| Formula | Theory | Remark | Result |
|---|---|---|---|
| I-42m Cu2ZnSiTe4(103) on Fddd BaAu2P4(111) | r²SCAN+rVV10 | - | work of separation 0.87 J/m²; shortest distance across 2.25 Å; interface dipole 0.71 eV |
| amorphous HfN₀.₁₉O₁.₇₁/GaSb heterojunction | r2SCAN meta-GGA | a learned potential made the glass; this method failed its lab check | insulator density 9.211 g/cm³; insulator's optical permittivity 4.431 |
| trigonal ZrS₂ (0001)/orthorhombic GeS (100) heterostructure | r²SCAN+rVV10 with HSE06 band edges | - | valence offset (film less substrate) -1.31 eV; conduction offset (film less substrate) -1.33 eV |
| Ga₀.₅₆₂₅Al₀.₄₃₇₅N/AlN (substrate: AlN(0001)) | HSE06 + spin-orbit coupling | this method failed a lab check: barrier for holes | hole barrier from the first layer into the second 0.476 eV |
| calcium ferrite-type SrIn₂O₄ (001)/cubic SiGe (110) heterostructure | r²SCAN+rVV10 with HSE06 band edges | - | valence offset (film less substrate) -2.60 eV; conduction offset (film less substrate) -0.12 eV |
| orthorhombic RuAs₂ (010) grown on tetragonal ZnGeP₂ (101) | r²SCAN+rVV10 | - | work of separation 1.12 J/m²; shortest distance across 2.39 Å; interface dipole 0.18 eV |
| P63/mmc Hf3Al3C5(0001) on Fd-3m Ag2MoO4(111) | r²SCAN+rVV10 | - | shortest distance across 1.78 Å; interface dipole -1.44 eV |
| BaSn₀.₂₅Hf₀.₇₅O₃/LaInO₃ (substrate: LaInO₃(001)) | a dielectric-dependent hybrid + spin-orbit coupling | this method failed a lab check: barrier for electrons | electron barrier from the first layer into the second -0.846 eV |
| trigonal PtSe₂ (0001)/calcium ferrite-type SrIn₂O₄ (100) contact | r²SCAN+rVV10 with HSE06 band edges | this method failed a lab check: a barrier's change between two metals on one substrate | electron barrier 1.70 eV; hole barrier 1.79 eV |
| D0a Cu₃Al (100) grown on trigonal La₂O₃ (0001) | r²SCAN+rVV10 | this method failed a lab check: work of separation | work of separation 1.08 J/m² |
| cubic Fe (110) grown on SiO₂ (110) [I4̄2d] | r²SCAN+rVV10 | - | shortest distance across 2.02 Å |
| hexagonal Cr₂AlC (0001)/tetragonal InGaP₂ (100) [zincblende (110)] contact | r²SCAN+rVV10 with HSE06 band edges | this method failed a lab check: a barrier's change between two metals on one substrate | electron barrier 0.69 eV; hole barrier 1.09 eV |
| amorphous La₀.₈Si₀.₂O₀.₉₇N₀.₄₂/4H-SiC heterojunction | r²SCAN with hybrid band edges | a learned potential made the glass; this method failed a lab check: barrier for electrons | electron barrier 0.295 eV |
| β-ZrMo₂O₈ (201̄)/rhombohedral CdCl₂ (0001) heterostructure | r²SCAN+rVV10 with HSE06 band edges | - | valence offset (film less substrate) -0.64 eV; conduction offset (film less substrate) -1.17 eV |
| Ti₂AlN deposited on H-terminated diamond (111) | r²SCAN with HSE06 band edges | this method failed its lab check | electron barrier 4.56 eV; hole barrier 0.73 eV |
| body-centered cubic K (110) grown on hexagonal MoS₂ (0001) | r²SCAN+rVV10 | this method failed a lab check: work of separation | work of separation 0.68 J/m² |
| face-centered cubic Pt (111)/tetragonal Ba₂TiSi₂O₈ (100) contact | r²SCAN+rVV10 with HSE06 band edges | this method failed a lab check: a barrier's change between two metals on one substrate | electron barrier 2.16 eV; hole barrier 3.70 eV |
| Rh₂Si deposited on ZnS (001) | r2SCAN meta-GGA | - | interface energy 1.43 J/m² |
| amorphous Al0.9Si0.1O1.55 on InSb | dielectric-dependent PBE0 | a learned potential made the glass; this method failed its lab check | calculated insulator gap 7.501 eV |
| tetragonal TaAs (103) grown on monoclinic Bi₂In₄S₉ (100) | r²SCAN+rVV10 | - | shortest distance across 2.39 Å; interface dipole -0.56 eV |
| crystalline V₃W/amorphous ZrO₂ interface, interfacial oxygen 2 nm⁻² | r2SCAN meta-GGA | a learned potential made the glass; this method failed its lab check | effective work function 4.005 eV |
| Ag₃Sb deposited on CdS (0001) | r²SCAN with HSE06 band edges | this method failed its lab check | electron barrier 0.44 eV; hole barrier 1.72 eV |
| Rh (001)/HfO₂ (001) (baddeleyite structure) interface | r²SCAN+rVV10 | this method failed a lab check: a work of adhesion's change between two substrates | work of separation 1.75 J/m²; work of adhesion (at most twice the metal's surface energy) 1.75 J/m²; contact angle 116 degrees |
| CoAl deposited on 6H-SiC (0001) | r²SCAN with HSE06 band edges | this method failed its lab check | electron barrier 1.12 eV; hole barrier 1.79 eV |